DFT results

Pd7Bi2SbAs2 [I4/mmm]; r2SCAN meta-GGA; average net Bader charge per Pd atom -0.24 e; average net Bader charge per Bi atom 0.45 e; average net Bader charge per Sb atom 0.56 e; average net Bader charge per As atom 0.13 e